DFT results

According to HSE06+D3, ordered Cd0.8Zn0.2Se (R3m) has a calculated least direct gap of 1.63 eV, a density of 5.68 g/cm³ and an energy above competing phases of 16 meV/atom.
According to hybrid DFT (HSE06), Y3In5O12 (Ia-3d) has a calculated least direct gap of 3.46 eV.